r2SCAN meta-GGA run on Ba3La4O9 (R3) finished: static ε_r = 29.0
DFT (PBEsol) run on Zr2VB4 (Immm), +1.2% biaxial strain in the (001) plane finished: lowest zone-center optical phonon frequency (negative if imaginary) = 178.0 cm-1